DFT results

Q: What does HSE06 hybrid DFT give for Mg$_{2}$PbO$_{4}$ in Fd$\bar{3}$m?
A: The theoretical band-gap energy is 2.26 eV.

Q: What does ωB97X give for RbAgTe in P$\bar{6}$m2 (on the lattice of CsAgTe)?
A: The theoretical band-gap energy is 4.96 eV.

Task: estimate the DFT (PBEsol) result for CoPtH$_{6}$ in R$\bar{3}$.
Answer: mean atomic volume 6.5 Å³ per atom

Q: What does MACE-MPA-0 (machine-learned potential) give for ZrRuFeSn in F-43m (+1.6% uniaxial strain along [110])?
A: The energy relative to the unstrained structure is 2.913 meV/atom and the stress along the uniaxial loading direction (positive for tension) is 3.595 GPa.

Task: estimate the r2SCAN+SOC result for Cd$_{2}$Sn$_{2}$As$_{2}$BiSb in C2.
Answer: mean atomic volume 32.2 Å³ per atom

Task: estimate the HSE06+D3 result for tetragonal CHN (at 1.5 GPa) (remark: without LO-TO splitting).
Answer: highest phonon wavenumber at q = 0 (without LO–TO splitting) 3201 cm^-1

Task: estimate the WC result for TlPbGaF$_{6}$ in P3.
Answer: directionally averaged hole effective mass (harmonic mean) 1.569 mₑ

Task: estimate the PET-OMAD-S (machine-learned potential) result for NbW$_{2}$Mo$_{3}$ in Amm2 (remark: without LO-TO splitting).
Answer: highest phonon wavenumber at q = 0 (without LO–TO splitting) 250 cm^-1

Task: estimate the DFT-LDA result for Cu$_{5}$In in C2/m (-3% biaxial strain in the (001) plane) (remark: doubtful: it relaxed to a cell whose proportions differ from the given one's by over 8%).
Answer: theoretical band-gap energy 0.00 eV

Task: estimate the MACE-MPA-0 (machine-learned potential) result for La$_{3}$Tl$_{3}$Se$_{2}$STe$_{3}$ in Cm.
Answer: E$_{f}$ -1.34 eV/atom

Q: What does DFT-LDA give for BeMg$_{2}$ZnS$_{4}$ in P$\bar{4}$2m?
A: The mean atomic volume is 18.8 Å³ per atom.

Q: What does WC give for NbAgCu$_{4}$ in F$\bar{4}$3m?
A: The average DOS within approximately ±0.2 eV of the Fermi level is 0.489 states/eV per atom.

Task: estimate the r2SCAN meta-GGA result for ScTlSSe in P$\bar{6}$m2.
Answer: crystal density 6.078 g/cm3, average distance from each atom to its closest neighbor 2.798 Å, length of lattice vector a 3.864 Å, lattice parameter c 15.23 Å and mean Sc-site bond distance (CN = 6) 2.666 Å

Task: estimate the HSE06 hybrid DFT result for Ta5Ru in C2/m.
Answer: incompressibility 230 GPa

Q: What does DFT-LDA give for NiAs-type scandium monotelluride in P6$_{3}$/mmc (-2% uniaxial strain along [1-100])?
A: The theoretical band-gap energy is 0.00 eV.

Task: estimate the DFT-LDA result for CaLaZnCu in P3m1.
Answer: mean atomic volume 24.3 Å³ per atom

Q: What does PBEsol+D3 give for Sn$_{3}$PbSi$_{2}$ in Imm2 (+2.4% biaxial strain in the (100) plane)?
A: The theoretical band-gap energy is 0.00 eV.

Task: estimate the PET-OMat-S (machine-learned potential) result for Fe$_{3}$Ni$_{3}$Sb$_{2}$As in P$\bar{6}$ (remark: not the ground state; without LO-TO splitting).
Answer: highest phonon wavenumber at q = 0 (without LO–TO splitting) 284 cm^-1

Q: What does PBEsol+SOC give for VAlO$_{2}$ in R$\bar{3}$m?
A: The average DOS within approximately ±0.2 eV of the Fermi level is 0.566 states/eV per atom.

Q: What does r2SCAN+SOC give for HfPdCuGa$_{2}$ in I$\bar{4}$m2?
A: The theoretical band-gap energy is 0.00 eV.

Task: estimate the r2SCAN+SOC result for Zr$_{3}$HfTi$_{2}$Ge$_{2}$Si in Amm2.
Answer: average DOS within approximately ±0.4 eV of the Fermi level 0.621 states/eV per atom and E$_{mix}$ (ref. Zr$_{3}$Ti$_{3}$Ge$_{2}$Si and Zr$_{3}$Hf$_{3}$Ge$_{2}$Si, both P$\bar{6}$2m) 7.151 meV/atom

Q: What does TASK give for AsSeCl in C2/m (at 2 GPa)?
A: The theoretical minimum direct band gap is 1.772 eV.

Task: estimate the HSE06 hybrid DFT result for Cd$_{2}$Si$_{2}$AsN$_{3}$ in C2 (remark: doubtful: it includes the strain energy of another functional's geometry).
Answer: E$_{f}$ -0.37 eV/atom

Q: What does MACE-MPA-0 (machine-learned potential) give for anti-ReO3 copper nitride (+2.4% biaxial strain in the (110) plane, other dimensions held)?
A: The lowest optical phonon frequency at Γ (imaginary shown as negative) is 88.52 cm^-1.

Task: estimate the DFT-LDA result for ordered KAl$_{0.5}$Ga$_{0.5}$S$_{2}$ in C2.
Answer: effective mass of electrons 0.32 mₑ

Task: estimate the WC result for Sr$_{4}$Zn in Pm$\bar{3}$m.
Answer: E$_{f}$ 0.11 eV/atom

Q: What does MVS give for PtNi$_{3}$O$_{6}$ in R3 (+3% biaxial strain in the (0001) plane, other dimensions held)?
A: The maximum spin magnetic moment on a single atom is 1.633 μB.

Task: estimate the DFT-LDA result for ordered Mo$_{0.5}$W$_{0.5}$F$_{5}$ in P$\bar{1}$.
Answer: magnetic moment per atom 0.17 μ_B/atom

Task: estimate the DFT (PBEsol) result for Ra$_{4}$As$_{3}$PH$_{4}$ in R3m.
Answer: directionally averaged hole effective mass (harmonic mean) 0.251 mₑ, G$_{H}$ 15.71 GPa, aggregate Young's modulus Y (VRH) 40.17 GPa, elastic stiffness constant C$_{11}$ 57.95 GPa, elastic stiffness constant C$_{12}$ 21.34 GPa and elastic stiffness constant C$_{13}$ 21.11 GPa

Task: estimate the HSE06 hybrid DFT result for CaZnAl in F-43m.
Answer: mean atomic volume 24.4 Å³ per atom

Task: estimate the DFT (PBEsol) result for V$_{5}$Pt in Cmmm.
Answer: average DOS within approximately ±0.2 eV of the Fermi level 0.719 states/eV per atom, G$_{H}$ 94.91 GPa, aggregate Young's modulus Y (VRH) 250.0 GPa, Hill-averaged Poisson ratio 0.317, longitudinal wave velocity of the polycrystalline aggregate 6.119 km s⁻¹ and v$_{t}$ (polycrystal) 3.166 km s⁻¹

Task: estimate the r2SCAN meta-GGA result for HfPt$_{6}$Si$_{4}$ in P$\bar{6}$m2.
Answer: lowest optical phonon frequency at Γ (imaginary shown as negative) 25.59 cm^-1